Relaxed structures from a DFT study of Al on Hf's site at the I2 stacking fault on (0001) in Hf (P63/mmc)

They can include metastable forms and reference structures, such as a clean host or a free molecule. Learned potentials proposed many of the starting structures, and made any amorphous part.

A guest at one site (AlHf119), relaxed in r2SCAN:
120
Lattice="9.5955 -5.54 0 0 11.08 0 -1.5993 -0.9233 25.3368" pbc="T T T"
Hf 6.4 -3.694 2.475
Hf 1.598 -0.922 2.484
Hf 4.798 -0.918 2.482
Hf 7.992 -0.926 2.481
Hf 0 1.845 2.484
Hf 3.196 1.845 2.474
Hf 6.402 1.844 2.481
Hf 1.604 4.614 2.482
Hf 4.798 4.622 2.481
Hf 7.998 4.617 2.485
Hf 0.001 7.39 2.475
Hf 3.194 7.385 2.481
Hf 4.792 -2.768 4.991
Hf 7.999 -2.771 5.006
Hf 0 0 5.04
Hf 3.195 -0.003 5.007
Hf 6.396 0 5.011
Hf 1.595 2.768 5.007
Hf 4.802 2.773 4.991
Hf 7.995 2.773 5.006
Hf -0.001 5.534 4.991
Hf 3.198 5.54 5.011
Hf 6.399 5.537 5.006
Hf 1.599 8.313 5.006
Hf 6.364 -3.674 7.507
Hf 4.784 -0.922 7.538
Hf 8.003 -0.936 7.537
Hf 3.234 1.867 7.507
Hf 6.406 1.859 7.538
Hf 1.594 4.604 7.538
Hf 4.813 4.618 7.538
Hf 0 7.348 7.507
Hf 3.191 7.399 7.537
Hf 1.563 -0.902 7.555
Hf 0 1.804 7.555
Hf 8.033 4.638 7.554
Hf 4.797 -2.771 10.08
Hf 8.005 -2.8 10.067
Al 0 0 10.1
Hf 3.165 0.005 10.067
Hf 6.396 0 10.071
Hf 1.587 2.738 10.067
Hf 4.796 2.769 10.08
Hf 8.018 2.796 10.067
Hf -0.001 5.54 10.08
Hf 3.198 5.539 10.071
Hf 6.43 5.546 10.067
Hf 1.578 8.332 10.067
Hf 8.012 -4.625 12.612
Hf 6.419 -1.852 12.628
Hf 1.586 0.916 12.612
Hf 4.782 0.909 12.628
Hf 7.992 0.946 12.628
Hf 3.178 3.687 12.628
Hf 4.815 6.449 12.628
Hf 1.606 6.485 12.628
Hf 0.001 9.251 12.612
Hf 3.236 -1.866 12.663
Hf 0.002 3.736 12.663
Hf 6.362 3.673 12.664
Hf 6.413 -3.704 15.157
Hf 1.593 -0.92 15.161
Hf 4.805 -0.928 15.182
Hf 7.995 -0.915 15.182
Hf -0.001 1.84 15.161
Hf 3.181 1.837 15.158
Hf 6.389 1.84 15.181
Hf 1.599 4.626 15.182
Hf 4.788 4.612 15.181
Hf 8.001 4.619 15.161
Hf -0.001 7.406 15.157
Hf 3.206 7.381 15.182
Hf 7.999 -4.617 17.708
Hf 3.197 -1.844 17.718
Hf 6.397 -1.848 17.711
Hf 1.598 0.923 17.707
Hf 4.798 0.925 17.712
Hf 7.999 0.925 17.711
Hf 0.002 3.691 17.718
Hf 3.2 3.693 17.712
Hf 6.4 3.695 17.718
Hf 1.598 6.464 17.711
Hf 4.8 6.465 17.711
Hf 0.001 9.236 17.708
Hf 6.396 -3.694 20.231
Hf 1.598 -0.923 20.235
Hf 4.797 -0.924 20.234
Hf 7.996 -0.925 20.232
Hf 0 1.846 20.235
Hf 3.197 1.846 20.23
Hf 6.396 1.846 20.233
Hf 1.598 4.617 20.234
Hf 4.797 4.616 20.233
Hf 7.995 4.616 20.234
Hf -0.001 7.386 20.231
Hf 3.197 7.387 20.232
Hf 7.996 -4.617 22.764
Hf 3.2 -1.847 22.766
Hf 6.398 -1.846 22.764
Hf 1.601 0.924 22.762
Hf 4.798 0.924 22.764
Hf 7.997 0.922 22.762
Hf 0 3.695 22.766
Hf 3.199 3.693 22.764
Hf 6.398 3.694 22.767
Hf 1.6 6.464 22.764
Hf 4.797 6.464 22.762
Hf 0 9.234 22.764
Hf 6.396 -3.694 25.286
Hf 1.598 -0.924 25.288
Hf 4.797 -0.924 25.288
Hf 7.995 -0.924 25.287
Hf -0.001 1.846 25.288
Hf 3.199 1.847 25.287
Hf 6.396 1.846 25.287
Hf 1.598 4.617 25.288
Hf 4.797 4.616 25.287
Hf 7.996 4.616 25.29
Hf -0.001 7.386 25.286
Hf 3.198 7.386 25.287

A guest at one site (AlHf119), relaxed in r2SCAN:
120
Lattice="9.5955 -5.54 0 0 11.08 0 -1.5993 -0.9233 25.3368" pbc="T T T"
Hf 6.399 -3.692 2.488
Hf 1.608 -0.916 2.487
Hf 4.791 -0.916 2.486
Hf 8.003 -0.926 2.478
Hf 3.199 1.847 2.521
Hf 0.011 1.851 2.487
Hf 6.39 1.851 2.486
Hf 1.602 4.607 2.486
Hf 4.798 4.608 2.486
Hf 7.992 4.614 2.477
Hf 0.002 7.388 2.488
Hf 3.2 7.394 2.478
Hf 8.014 -2.781 4.998
Hf 4.798 -2.75 4.997
Hf -0.034 -0.02 4.983
Hf 3.197 0.037 5.032
Hf 6.429 -0.019 4.984
Hf 1.63 2.751 5.032
Hf 4.765 2.751 5.031
Hf 7.977 2.758 4.998
Hf 0.018 5.53 4.997
Hf 6.378 5.529 4.998
Hf 3.198 5.577 4.984
Hf 1.598 8.331 4.998
Hf 6.398 -3.692 7.526
Hf 1.582 -0.88 7.523
Hf 4.817 -0.881 7.523
Hf 8.03 -0.942 7.533
Hf 0.029 1.81 7.523
Hf 6.369 1.809 7.523
Hf 1.646 4.612 7.523
Hf 4.752 4.611 7.523
Hf 7.964 4.598 7.533
Hf 0.001 7.387 7.526
Hf 3.2 7.425 7.533
Al 3.198 1.846 7.554
Hf 3.198 0.021 10.037
Hf 1.617 2.759 10.037
Hf 4.779 2.759 10.037
Hf 8.009 -2.792 10.073
Hf 4.809 -2.748 10.073
Hf -0.042 -0.024 10.084
Hf 6.436 -0.024 10.084
Hf 7.981 2.748 10.072
Hf 0.025 5.539 10.073
Hf 6.37 5.538 10.072
Hf 3.198 5.586 10.084
Hf 1.586 8.332 10.073
Hf 7.988 -4.619 12.642
Hf 6.404 -1.851 12.643
Hf 3.199 -1.827 12.608
Hf 1.602 0.925 12.61
Hf 4.794 0.926 12.609
Hf 8.004 0.92 12.643
Hf 0.017 3.684 12.608
Hf 3.199 3.689 12.609
Hf 6.381 3.684 12.608
Hf 1.599 6.472 12.643
Hf 4.799 6.472 12.643
Hf -0.006 9.227 12.642
Hf 6.396 -3.694 15.191
Hf 1.599 -0.922 15.173
Hf 4.795 -0.922 15.172
Hf 8.002 -0.928 15.181
Hf 0.001 1.846 15.173
Hf 3.197 1.846 15.161
Hf 6.393 1.846 15.172
Hf 1.599 4.614 15.172
Hf 4.795 4.614 15.172
Hf 7.988 4.612 15.181
Hf -0.001 7.386 15.191
Hf 3.198 7.394 15.181
Hf 7.999 -4.617 17.716
Hf 3.199 -1.845 17.712
Hf 6.398 -1.844 17.716
Hf 1.601 0.924 17.71
Hf 4.798 0.925 17.711
Hf 7.995 0.923 17.717
Hf 0.001 3.693 17.712
Hf 3.2 3.693 17.711
Hf 6.398 3.694 17.712
Hf 1.602 6.463 17.716
Hf 4.797 6.462 17.717
Hf 0.001 9.236 17.716
Hf 6.396 -3.693 20.238
Hf 1.599 -0.922 20.235
Hf 4.797 -0.923 20.234
Hf 7.996 -0.925 20.238
Hf 0.001 1.845 20.235
Hf 3.197 1.846 20.234
Hf 6.395 1.846 20.235
Hf 1.599 4.616 20.234
Hf 4.796 4.615 20.235
Hf 7.994 4.616 20.237
Hf 0 7.386 20.238
Hf 3.197 7.387 20.238
Hf 7.998 -4.615 22.768
Hf 3.198 -1.846 22.767
Hf 6.397 -1.846 22.768
Hf 1.6 0.924 22.768
Hf 4.798 0.925 22.767
Hf 7.997 0.925 22.768
Hf 0.001 3.693 22.767
Hf 3.2 3.693 22.767
Hf 6.399 3.694 22.768
Hf 1.6 6.463 22.768
Hf 4.799 6.464 22.768
Hf 0.002 9.234 22.768
Hf 3.201 -3.691 25.289
Hf 6.398 -3.697 25.289
Hf 1.599 -0.922 25.293
Hf 4.795 -0.922 25.287
Hf 0.001 1.846 25.293
Hf 3.197 1.846 25.294
Hf 6.396 1.843 25.289
Hf -1.596 4.617 25.289
Hf 1.599 4.613 25.287
Hf 4.794 4.617 25.289
Hf 7.998 4.618 25.288
Hf -0.003 7.389 25.289

A guest at one site (AlHf119), relaxed in r2SCAN:
120
Lattice="9.5955 -5.54 0 0 11.08 0 -1.5993 -0.9233 25.3368" pbc="T T T"
Hf 6.398 -3.692 2.476
Hf 1.598 -0.868 2.474
Hf 4.8 -0.869 2.474
Hf 8.016 -0.934 2.474
Hf 0.047 1.818 2.474
Al 3.198 1.846 2.474
Hf 6.351 1.818 2.474
Hf 1.648 4.592 2.474
Hf 4.749 4.591 2.474
Hf 7.978 4.606 2.474
Hf 0.001 7.387 2.476
Hf 3.199 7.409 2.474
Hf 8.017 -2.783 4.985
Hf 4.796 -2.745 4.986
Hf -0.03 -0.017 5.004
Hf 3.197 0.038 4.962
Hf 6.424 -0.017 5.004
Hf 1.632 2.75 4.962
Hf 4.764 2.75 4.962
Hf 7.972 2.757 4.986
Hf 0.02 5.526 4.986
Hf 6.374 5.526 4.986
Hf 3.197 5.572 5.004
Hf 1.599 8.334 4.985
Hf 6.398 -3.693 7.512
Hf 1.607 -0.917 7.518
Hf 4.792 -0.917 7.519
Hf 8.001 -0.925 7.525
Hf 3.199 1.847 7.486
Hf 0.01 1.85 7.518
Hf 6.391 1.85 7.518
Hf 1.602 4.608 7.519
Hf 4.798 4.609 7.518
Hf 7.993 4.615 7.524
Hf 0.001 7.387 7.512
Hf 3.2 7.392 7.525
Hf 4.801 -2.772 10.067
Hf 7.993 -2.771 10.066
Hf -0.001 0 10.071
Hf 3.199 0 10.065
Hf 6.398 -0.001 10.071
Hf 1.599 2.77 10.065
Hf 4.798 2.77 10.065
Hf 7.999 2.768 10.067
Hf -0.001 5.544 10.067
Hf 3.198 5.541 10.071
Hf 6.397 5.544 10.067
Hf 1.596 8.308 10.066
Hf 7.997 -4.616 12.635
Hf 3.199 -1.845 12.634
Hf 6.398 -1.847 12.635
Hf 1.599 0.923 12.636
Hf 4.798 0.924 12.636
Hf 7.996 0.924 12.636
Hf 0.002 3.693 12.634
Hf 3.199 3.694 12.636
Hf 6.398 3.694 12.634
Hf 1.6 6.464 12.635
Hf 4.798 6.463 12.636
Hf 0.001 9.234 12.635
Hf 6.396 -3.694 15.184
Hf 1.599 -0.924 15.183
Hf 4.797 -0.925 15.181
Hf 7.995 -0.924 15.183
Hf -0.001 1.846 15.183
Hf 3.198 1.846 15.183
Hf 6.396 1.847 15.183
Hf 1.598 4.616 15.181
Hf 4.797 4.616 15.183
Hf 7.995 4.616 15.183
Hf -0.001 7.386 15.184
Hf 3.197 7.386 15.183
Hf 7.997 -4.616 17.722
Hf 3.199 -1.847 17.721
Hf 6.398 -1.846 17.722
Hf 1.6 0.924 17.723
Hf 4.799 0.924 17.722
Hf 7.998 0.924 17.722
Hf 0 3.694 17.721
Hf 3.2 3.694 17.722
Hf 6.399 3.694 17.721
Hf 1.601 6.464 17.722
Hf 4.799 6.464 17.722
Hf 0.001 9.234 17.722
Hf 6.396 -3.696 20.243
Hf 1.598 -0.924 20.244
Hf 4.795 -0.923 20.24
Hf 7.997 -0.922 20.243
Hf -0.001 1.846 20.244
Hf 3.197 1.846 20.245
Hf 6.397 1.844 20.243
Hf 1.598 4.614 20.24
Hf 4.795 4.618 20.243
Hf 7.997 4.617 20.24
Hf -0.003 7.387 20.243
Hf 3.2 7.387 20.243
Hf 8.006 -4.613 22.775
Hf 3.192 -1.84 22.774
Hf 6.404 -1.849 22.769
Hf 1.599 0.923 22.804
Hf 4.791 0.927 22.774
Hf 7.998 0.924 22.782
Hf 0.002 3.684 22.774
Hf 3.198 3.686 22.774
Hf 6.392 3.69 22.769
Hf 1.6 6.47 22.769
Hf 4.799 6.464 22.782
Hf 0.008 9.24 22.775
Hf 3.198 -3.667 25.292
Hf 6.42 -3.708 25.293
Hf 1.598 -0.886 25.314
Hf 4.824 -0.94 25.273
Hf 0.032 1.827 25.314
Hf 3.165 1.827 25.313
Hf 6.373 1.832 25.293
Hf -1.576 4.603 25.292
Hf 1.598 4.648 25.273
Hf 4.773 4.603 25.293
Hf 7.967 4.6 25.273
Hf -0.001 7.413 25.293

A guest at one site (AlHf119), relaxed in r2SCAN:
120
Lattice="9.5955 -5.54 0 0 11.08 0 -1.5993 -0.9233 25.3368" pbc="T T T"
Hf 1.568 -0.904 2.445
Hf 0.001 1.81 2.445
Hf 8.029 4.636 2.445
Hf 6.37 -3.677 2.485
Hf 4.776 -0.91 2.466
Hf 7.998 -0.948 2.466
Hf 3.228 1.864 2.485
Hf 6.42 1.861 2.466
Hf 1.6 4.591 2.466
Hf 4.822 4.63 2.466
Hf 0.001 7.355 2.485
Hf 3.178 7.401 2.466
Hf 4.791 -2.767 4.989
Hf 8.002 -2.776 4.983
Hf 0 0 4.952
Hf 3.19 -0.003 4.982
Hf 6.396 -0.001 4.977
Hf 1.592 2.764 4.982
Hf 4.803 2.773 4.989
Hf 7.997 2.777 4.982
Hf -0.001 5.532 4.989
Hf 3.197 5.539 4.977
Hf 6.403 5.537 4.982
Hf 1.597 8.317 4.983
Hf 6.4 -3.694 7.525
Hf 1.601 -0.923 7.52
Hf 4.799 -0.92 7.523
Hf 7.994 -0.924 7.523
Hf 0.001 1.848 7.52
Hf 3.197 1.846 7.525
Hf 6.4 1.845 7.523
Hf 1.603 4.616 7.523
Hf 4.798 4.62 7.523
Hf 7.996 4.617 7.52
Hf 0.001 7.389 7.525
Hf 3.197 7.385 7.523
Hf 4.798 -2.771 10.069
Hf 7.996 -2.771 10.069
Hf -0.001 0 10.066
Hf 3.198 -0.001 10.068
Hf 6.397 -0.001 10.07
Hf 1.599 2.77 10.068
Hf 4.794 2.768 10.069
Hf 7.995 2.769 10.069
Hf -0.001 5.541 10.069
Hf 3.198 5.54 10.07
Hf 6.396 5.539 10.069
Hf 1.599 8.31 10.069
Hf 7.997 -4.618 12.638
Hf 3.2 -1.848 12.639
Hf 6.397 -1.846 12.639
Hf 1.599 0.923 12.637
Hf 4.798 0.923 12.639
Hf 7.997 0.923 12.638
Hf 0 3.695 12.639
Hf 3.198 3.693 12.639
Hf 6.398 3.694 12.64
Hf 1.6 6.463 12.639
Hf 4.798 6.464 12.638
Hf -0.001 9.235 12.638
Hf 6.396 -3.694 15.186
Hf 1.598 -0.924 15.186
Hf 4.797 -0.924 15.187
Hf 7.995 -0.924 15.187
Hf -0.001 1.846 15.186
Hf 3.197 1.846 15.187
Hf 6.394 1.845 15.187
Hf 1.598 4.616 15.187
Hf 4.795 4.615 15.187
Hf 7.995 4.616 15.187
Hf -0.001 7.386 15.186
Hf 3.197 7.385 15.187
Hf 7.997 -4.617 17.727
Hf 3.2 -1.843 17.725
Hf 6.395 -1.848 17.725
Hf 1.598 0.923 17.722
Hf 4.801 0.922 17.725
Hf 7.997 0.926 17.722
Hf 0.003 3.693 17.725
Hf 3.199 3.697 17.725
Hf 6.398 3.694 17.727
Hf 1.598 6.462 17.725
Hf 4.8 6.463 17.722
Hf 0 9.234 17.727
Hf 6.403 -3.7 20.246
Hf 1.59 -0.927 20.247
Hf 7.995 -0.93 20.241
Hf -0.007 1.84 20.247
Hf 3.203 1.849 20.241
Hf 6.398 1.855 20.247
Hf 4.805 4.613 20.247
Hf -0.003 7.395 20.246
Hf 3.192 7.389 20.241
Hf 4.797 -0.924 20.254
Hf 1.598 4.616 20.254
Hf 7.996 4.617 20.277
Hf 7.997 -4.655 22.795
Hf 6.398 -1.873 22.773
Hf 3.176 -1.833 22.774
Hf 1.628 0.94 22.754
Hf 4.823 0.938 22.774
Hf 7.998 0.892 22.754
Hf 0.001 3.667 22.774
Hf 3.224 3.708 22.774
Hf 6.432 3.713 22.795
Hf 1.577 6.478 22.773
Hf 4.771 6.48 22.754
Hf -0.033 9.254 22.795
Hf 6.396 -3.749 25.284
Hf 1.551 -0.895 25.284
Hf 4.798 -0.924 25.283
Hf 7.996 -0.945 25.283
Hf 0 1.79 25.284
Hf 3.216 1.857 25.283
Hf 6.446 1.874 25.284
Hf 1.599 4.617 25.283
Hf 4.846 4.646 25.284
Al 7.997 4.617 25.288
Hf -0.049 7.413 25.284
Hf 3.18 7.397 25.283
